Calculated properties

compound; system; theory; remark; result
the gas-phase ion-pair formation e⁻ + Ni(PH3) → Ni⁻ + PH3⁺ + e⁻; -; B2GP-PLYP-D3(BJ)//ωB97X-D3(BJ); "not checked against measurements; the double hybrid and the other functionals disagree"; thermochemical threshold energy at 0 K 10.72 eV
C-doped polar orthorhombic ZrO2 (Pca2₁) with C on 3.12% of cation sites; stress-free, one Zr31CO64 SQS, monodomain, 1 = long axis, 3 = polarization direction with fluorite as the nonpolar reference; GGA-PBEsol; not checked against measurements; "elastic constant C11 345 GPa; elastic constant C22 355 GPa; elastic constant C33 358 GPa; elastic constant C23 122 GPa; elastic constant C13 111 GPa; elastic constant C12 135 GPa"
the gas-phase dissociative electron attachment e⁻ + C6F14 → CF3CF2CF2CF2CF2CF2 + F⁻; parent molecule: perfluorohexane; PBE0-D3(BJ)//ωB97X-D3(BJ); not checked against measurements; thermochemical threshold energy at 0 K 1.88 eV
isolated Ar⁰–Ta⁰ atom pair; lowest-lying state found, measured from the free-atom dissociation limit; scalar-relativistic r²SCAN; not checked against measurements; "interaction energy (0.7 Å apart) 574.5 eV; interaction energy (0.8 Å apart) 352.0 eV; interaction energy (0.9 Å apart) 219.6 eV"
wurtzite AlN alloyed with Sc at 33.3% of the cation sites; (0001)-oriented film at 0% biaxial strain, single Al32Sc16N48 special quasirandom structure; GGA-PBEsol; not checked against measurements; longitudinal sound speed along c at open circuit 8.48 km/s
an interstitial O2 molecule in amorphous In-Ga-Zn oxide (In:Ga:Zn = 2:1:3); at a site beside a void where it rests at charge 0 as a triplet O2 molecule, with O bonded to Zn at 2.15 Å, and O bonded to no metal; r²SCAN; "a learned potential made the glass; not checked against measurements, and a related check on crystals missed; one site in one model; in a larger cell the conduction band may take its electrons"; "transition level below conduction band (0/-2) 0.12 eV; transition level below conduction band (-1/-2) -0.10 eV"
gas-phase dissociative ionization e⁻ + c-C4F8O → C4F7O (SMILES F[C]1OC(F)(F)C(F)(F)C1(F)F) + F⁺ + 2 e⁻; parent molecule: octafluorotetrahydrofuran; r²SCAN-D4//ωB97X-D3(BJ); -; thermochemical threshold energy at 0 K 22.57 eV
Ge-doped polar orthorhombic Hf0.5Zr0.5O2 (Pca2₁) with Ge on 6.25% of cation sites; (111)-oriented film at 0% biaxial strain, single Hf15Zr15Ge2O64 special quasirandom structure; r²SCAN; not checked against measurements; "lattice constant a 5.309 Å; lattice constant b 5.021 Å; lattice constant c 5.059 Å"